formula	space group	system	method	remark	vacuum work function [eV]
ReWS<sub>4</sub>	-	I<sub>S</sub> defect (site 3 of 4) in a sheet, 1-in-24 replacement	LDA	doubtful: a missing or small moment may come from starting with too little spin, or none	5.7
MgZrRhZn	F-43m	(110) surface, 9.1 Å film	HSE	-	3.8
Ta2Ru	P4/mmm	(110) surface, 9.0 Å film	HSE	-	4.5
(001)-oriented NiBa<sub>2</sub>N<sub>2</sub> surface	I4/mmm	d<sub>slab</sub> = 12.6 Å	GGA-PBEsol	-	1.5